## tantalum silicide (TaSi2) in P6222, hexagonal, vacancy-assisted lanthanum migration, substituting for Si, as a complex with a vacant Si site
PBEsol on r²SCAN geometries results
remark: not checked against measurements
solute-vacancy binding energy (positive if they attract): 2.90 eV

## non-crystalline Ga-Zn oxide of metal composition Ga:Zn = 1:2, Ga atom (bonded to 5 O; to 4 O without the defect; 3.69 Å from the defect) at an O vacancy holding one H (charge +1; as H on metal; the missing O was bonded to 2 Ga and 1 Zn; nearest metals Ga at 2.1 Å, Zn at 2.3 Å, Ga at 2.4 Å, Ga at 3.0 Å and Zn at 3.2 Å)
LAK on r²SCAN geometries results
remark: such values missed their lab check; a learned potential made the glass; includes a lasting rearrangement of the glass
quadrupole coupling C_Q of ⁷¹Ga: -18.1 MHz